First-principles data

* Ga7P2As4Sb (space group R3m, no. 160): r2SCAN+D3(BJ) volume 23 Å³ per atom
* K2GaScO4 (space group P2/m): r2SCAN volume 13 Å³ per atom